First-principles data

GGA-PBEsol predicts that Ag2NaRbSe2 [P-3m1] has a lowest zone-center optical phonon frequency (negative if imaginary) of 46.71 cm⁻¹.

BLYP gives Pb2GeTe2F2 [P-4m2] a lowest zone-center optical phonon frequency (negative if imaginary) of -27.52 cm⁻¹.

r²SCAN gives CuSiAsSe [R3m] (in the CuSiAsS lattice) a lowest zone-center optical phonon frequency (negative if imaginary) of 53.80 cm⁻¹.

GGA-PBEsol gives AuGaSTe [I212121] (on the lattice of AgGaSTe) a lowest zone-center optical phonon frequency (negative if imaginary) of -28.29 cm⁻¹.